Simulation summary

cubic boron arsenide, [110] axis strained uniaxially by +0.8% / LDA / strain energy: 0.794 meV atom⁻¹ / σ (uniaxial, tension positive): 2.494 GPa